P₂S₃ (diphosphorus trisulfide) (Pnma); rev-vdW-DF2; hole eff. mass (directional harmonic avg.) 0.639 m₀
CaGe₄O₉ (C2); r²SCAN (remark: doubtful); hole eff. mass (directional harmonic avg.) 4.924 m₀
TiIrZnGa (F4̄3m); WC; hole eff. mass (directional harmonic avg.) 0.483 m₀
CaSnTeO₆ (P312); r²SCAN; hole eff. mass (directional harmonic avg.) 3.556 m₀
Mg3HfTiMnN6 (C2); WC; hole eff. mass (directional harmonic avg.) 0.512 m₀; largest on-site spin moment 2.756 Bohr magnetons
K₂SCl₆ (Fm3̄m); GGA-PBEsol; hole eff. mass (directional harmonic avg.) 1.849 m₀; Hill-averaged shear modulus G_H 8.85 GPa; VRH Young's modulus 22.47 GPa; C11 24.88 GPa; C12 11.85 GPa; C44 10.87 GPa
Hg₂MgZn₇Se₂Te₈ (Cm); r²SCAN; hole eff. mass (directional harmonic avg.) 0.242 m₀
TlHgInBr₃Cl₃ (P1); LAK; hole eff. mass (directional harmonic avg.) 1.106 m₀